r2SCAN run on Cr2BeB6 (space group P6/mmm) finished: G = 168.8 GPa, tensile modulus = 402 GPa
r²SCAN+rVV10 run on RbLiSb2O6 (space group P-31m) finished: G = 30.2 GPa, tensile modulus = 77.4 GPa